At the PBEsol on r2SCAN geometries level, a Ge interstitial in hexagonal ZrB₂ in P6/mmm, hexagonal (remark: not checked against measurements; may not be converged with the cell's size; it pushes an atom of B off its site) shows a solution energy of Ge relative to bulk Ge of 8.50 eV. According to r2SCAN+rVV10 on r2SCAN geometries, an interstitial metal atom, W, in organosilicate low-k dielectric (SiCOH) with [CH3]/[Si] = 2/3 (+1 charge state, average over supercells) (remark: not checked against measurements; the glass is a bond-switching model; a saddle is unconfirmed; a lower path may be missing) has an effective migration barrier over 10 Å, measured from the lowest site of 3.23 eV. According to rev-vdW-DF2, the band of the symmetric stretch of H bonded to two B (the lower in wavenumber of 2 such; one mode per cell) at the reacting site after the step Si-H* + B2H6 → Si-B2H5* + H2 on H-terminated Si(100)-(2×1) (one H per dimer atom) (in-plane cell area of 1.2 nm²) (remark: the product may have lower forms) has a harm. freq. of 1946 1/cm. At the harmonic transition-state theory on optB88-vdW//rev-vdW-DF2 level, the reaction Ni(iPr-dad)2* → Ni(CH3CH(CH3)NCHCHNC(CH3)CH3)(iPr-dad)* + H* on Ni/Si-terminated NiSi(111) precovered with 3.9 I per nm² (1.54 nm² cell, iPr-dad: 1,4-diisopropyl-1,4-diazabutadiene) (remark: the same calculation in rev-vdW-DF2 missed its lab check on clean surfaces' barriers; may be too fast, as any rise to the separated fragments isn't counted) shows a log10 of the forward rate coefficient in s⁻¹ at 200 °C of 5.9, a log10 of the forward rate coefficient in s⁻¹ at 300 °C of 6.8 and a log10 of the forward rate coefficient in s⁻¹ at 400 °C of 7.5.